Simulation summary

Calculations on an O vacancy in amorphous In-Ga oxide (In:Ga = 2:1) with r²SCAN (remark: a learned potential made the glass; probably too shallow; leaves out levels buried in the valence band; some of its traps are shallow in r2SCAN, and may ionise in a larger cell) yield a site-to-site spread (SD) of the occupied defect Kohn-Sham eigenvalue, charge state 0 of 0.31 eV. Calculations on an O vacancy in amorphous In2O3 with HSE (remark: a learned potential made the glass; probably too shallow; leaves out levels buried in the valence band; some of its traps are shallow in r2SCAN, and may ionise in a larger cell) yield a site-to-site spread (SD) of the occupied defect Kohn-Sham eigenvalue, charge state 0 of 0.32 eV.